Simulation summary

Calculations on Ga3AlP3As (Cm) (+3% biaxial strain in the (001) plane) with PBE yield an average electron effective mass of 0.09 m₀.